First-principles data

Within r2SCAN+SOC, NbWMoC3 [Cm] is found to have a formation energy of -0.21 eV per atom. the Zr-Pd-Cd compound ZrPd2Cd [Fm-3m, no. 225] was studied in HSE06 hybrid DFT (remark: doubtful: it includes the strain energy of another functional's geometry), where its formation energy equals -0.72 eV per atom. Within MS0, CsCu3SSe [P3m1, no. 156] is found to have a formation energy of -0.51 eV per atom. Within DFT-LDA, BiGaF6 [R-3] is found to have a formation energy of -2.68 eV per atom. Ba2BrClO2Zn [Cm, no. 8] was studied in DFT-LDA, where its formation energy equals -2.69 eV per atom. Br2GeI4In2Pb [Cm, no. 8] was studied in r2SCAN+rVV10, where its formation energy equals -0.79 eV per atom. Within DFT (PBEsol), CdSeSn4Te4 [I4mm, no. 107] is found to have a formation energy of -0.30 eV per atom. BaFMnP [P4/nmm, no. 129] was studied in DFT-LDA (remark: doubtful: it includes the strain energy of another functional's geometry), where its formation energy equals -1.72 eV per atom.